1. orthorhombic lead chloride: DD-RSH-CAM with spin-orbit coupling calculated excess of the least direct gap over the band gap by DD-RSH-CAM 0.19 eV
2. monoclinic GeBrF in P2₁/c: DD-RSH-CAM with spin-orbit coupling calculated excess of the least direct gap over the band gap by DD-RSH-CAM 0.00 eV
3. tetragonal CsPb₂Cl₅ in I4/mcm: DD-RSH-CAM with spin-orbit coupling calculated excess of the least direct gap over the band gap by DD-RSH-CAM 0.20 eV
4. cubic Cs₂AgYF₆ in Fm3̄m: DD-RSH-CAM with spin-orbit coupling calculated excess of the least direct gap over the band gap by DD-RSH-CAM 0.24 eV